Computed values

SbSBr (C2/m)
functional: DD-r²SCANH
calculated band gap: 2.41 eV
lab value: SbSBr (Pnma): optical gap = 2.22 eV (optical absorption)

AlB3N4 (P-4m2), +1.5% uniaxial strain along [110]
functional: vdW-DF3-opt1
V/N: 7.0 Å³ per atom

AcAlF6 (R-3m), at 8 GPa
functional: r2SCAN
lowest ω_opt(Γ) (< 0 if imaginary): -86.09 cm-1
ε∞ (isotropic average): 2.434
long-wavelength index of refraction (isotropic average): 1.560
ne − no: 0.015

tin telluride (Pnma)
functional: PBEsol
largest normal-mode wavenumber at the simulation cell's Brillouin-zone center: 136.1 cm-1